{"formula": "(2×2) oxygen-covered Ru(0001) surface (¼ ML in threefold hcp sites)", "case": "reaction Hf(OtBu)4 → Hf(OtBu)3* + OtBu* (Hf(OtBu)4 = tetrakis(tert-butoxo)hafnium), 1.76 nm² surface unit cell", "xc": "RPBE//r²SCAN+rVV10", "remark": "r2SCAN+rVV10 missed its lab check on barriers; includes a rearrangement of the surface; the saddle covers only part of the step; the saddle may be that of another motion", "activation barrier (from the adsorbed state) [eV]": 0.06}
{"formula": "a-SiO2 with a surface OH coverage of 4.1 per nm²", "case": "reaction AlHMe2 → AlC2H6* + H* (AlHMe2 = hydridodimethylaluminium) at a full inhibitor layer of (dimethylamino)trimethylsilane (bound by SiMe3(NMe2) + H* → SiC3H9* + C2H7N; 2.8 per nm²), less one molecule per cell,, 1.45 nm² slab cell, gas phase at 10 Pa", "xc": "transition-state theory on r²SCAN+rVV10", "remark": "not checked against measurements; one patch of a glass that a learned potential made; the slab has a lower form; with estimated vibrations", "log10 of the prefactor of the reaction from the adsorbed state in s⁻¹ (250 °C)": 13.3, "log10 of the rate constant of the reaction from the adsorbed state in s⁻¹ (250 °C)": 4.9}
{"formula": "amorphous HfO2 with 6.7 OH per nm²", "case": "reaction Hf(NMe2)4 → HfC8H24N4(H)* (in which the surface's O-H bond parts, with what it took from the surface in brackets; Hf(NMe2)4 = tetrakis(dimethylamido)hafnium) at a full inhibitor layer of butyl(dimethylamino)dimethylsilane (bound by SiMe2(nBu)(NMe2) + H* → SiC6H15* + C2H7N; 2.5 per nm²), 1.19 nm² cell, gas at 10 Pa", "xc": "transition-state theory on HSE06-D3(BJ)//r²SCAN+rVV10", "remark": "not checked against measurements; a product has no bond to the surface, and might desorb; one patch of a glass that a learned potential made; with estimated vibrations", "log10 of the reverse rate constant in s⁻¹ (250 °C)": 9.6}
{"formula": "bare (100) face of TiN", "case": "reaction [C5H8N]* + Ru(EtCp)2 → EtCp* + [C5H8N]Ru(EtCp)* (Ru(EtCp)2 = bis(ethylcyclopentadienyl)ruthenium) at a full inhibitor layer of pentanenitrile (bound by BuCN → C5H8N* + ½ H2; 2.8 per nm²), less one molecule per cell,, 1.78 nm² surface unit cell", "xc": "rev-vdW-DF2//r²SCAN+rVV10", "remark": "not checked against measurements; from a constrained structure, not a true saddle; its electronic state is in doubt; the constraint may raise the top", "transition-state energy (relative to the separated reactants) [eV]": 1.73, "activation barrier (from the adsorbed state) [eV]": 2.98}
{"formula": "Si3N4 (amorphous, 4.3 F and 4.3 NH per nm² of surface)", "case": "reaction F* + Hf(OtBu)4 → OtBu* + HfF(OtBu)3 (Hf(OtBu)4 = tetrakis(tert-butoxo)hafnium), 1.16 nm² slab cell, gas phase at 10 Pa", "xc": "transition-state theory on r²SCAN+rVV10", "remark": "this method missed its lab check on sticking probabilities; crowded by its periodic images; its edge-sharing tetrahedra may be unusually reactive; one patch of a glass that a learned potential made; the slab has a lower form; with estimated vibrations", "log10 of the net rate per site in s⁻¹, ignoring competing reactions (150 °C)": -5.7, "log10 of the net rate per site in s⁻¹, ignoring competing reactions (250 °C)": -5.7, "log10 of the net rate per site in s⁻¹, ignoring competing reactions (350 °C)": -5.6, "log10 of the net rate per site in s⁻¹, ignoring competing reactions (450 °C)": -5.6}
{"formula": "bare W(110) slab", "case": "reaction [C6H5N]H* + Hf(NEtMe)4 → [C6H5N]Hf(NEtMe)3* + HNEtMe (Hf(NEtMe)4 = tetrakis(ethylmethylamido)hafnium) at a full inhibitor layer of aniline (bound by aniline → C6H6N* + ½ H2; 2.7 per nm²), 1.48 nm² surface unit cell", "xc": "optB88-vdW//r²SCAN+rVV10", "remark": "not checked against measurements", "transition-state energy (relative to the separated reactants) [eV]": -0.35, "activation barrier (from the adsorbed state) [eV]": 0.88, "reaction energy (from the separated reactants to the adsorbed products) [eV]": -0.54, "reaction energy (from the separated reactants to the separated products) [eV]": -0.49}
{"formula": "bare Cu(111) slab", "case": "bis(ethylcyclopentadienyl)ruthenium adsorbed on a full inhibitor layer of 1,2-ethanedithiol (bound by ethanedithiol → C2H5S2* + ½ H2; 6.1 per nm²), less one molecule per cell,, 1.48 nm² surface unit cell", "xc": "r²SCAN+rVV10", "remark": "not checked against measurements; the reference layer relaxed to a lower form", "molecular adsorption energy (negative if bound) [eV]": -0.83}